We ran r²SCAN on Li5V3Te7O30 in P1 (remark: the magnetic order is undecided) and found that its net magnetic moment is 0.00 μB/atom.